DFT results

r2SCAN+rVV10 shifted to the HSE06 gap gives Ba2Te2S5 [P-1] a direct absorption edge (α = 10 μm⁻¹) of 1.45 eV, a direct absorption coefficient at 589 nm of 25 per μm and an ideal solar cell efficiency for a 0.5 μm thick absorber with direct absorption only of 26.8 %. r2SCAN+rVV10 shifted to the HSE06 gap gives Na(O₂)F₂ [P1̄, #2] a direct absorption edge (α = 10 μm⁻¹) of 2.00 eV and an ideal solar cell efficiency for a 0.5 μm thick absorber with direct absorption only of 22.6 %. r2SCAN+U shifted to the HSE06 gap gives ordered spinel Li₂NiGe₃O₈ a direct absorption edge (α = 10 μm⁻¹) of 6.40 eV, a direct absorption coefficient at 589 nm of 0.00 per μm and an ideal solar cell efficiency for a 0.5 μm thick absorber with direct absorption only of 0.0 %. r2SCAN+U shifted to the HSE06 gap gives spinel zinc ferrite [Fd3̄m, #227] a direct absorption edge (α = 10 μm⁻¹) of 3.57 eV, a direct absorption coefficient at 589 nm of 0.00 per μm and an ideal solar cell efficiency for a 0.5 μm thick absorber with direct absorption only of 3.3 %.